Computed values

GGA-PBEsol gives Ge$_3$C (R3m) (remark: doubtful) a bare c-axis plasma frequency ω$_p$,c of 1.365 eV.
HSE predicts that LaCaNi$_4$In$_2$ (P$\bar{6}$m2) (remark: without LO-TO splitting) has a highest optical phonon frequency at Γ of 217 1/cm.